formula; system; method; initial-state Bader charge of Rh (no core hole) [e]; Q_Bader of Rh (final state, incl. core-hole charge) [e]
bare Rh(111); "surface Rh atom (bonded to 9 Rh, and to O of the adsorbate; 0.1 Å above the adsorbate-free surface's top heavy atom; one of 3 alike) beside intact adsorbed Si(OEt)4, coverage 1.01 per nm²"; r²SCAN on r²SCAN+rVV10 geometries; 0.06; -0.06